DFT results

Q: What does DFT-PBEsol give for Ge₂C(110) [I4₁/amd] (11.0 Å film)?
A: The density of states within about 0.2 eV of the Fermi level is 0.295 states/eV per atom.

Task: estimate the SG4 result for a (100) slab of V₅Ge (vanadium germanide) [Cmmm] (10.3 Å film).
Answer: density of states within about 0.2 eV of the Fermi level 1.105 states/eV per atom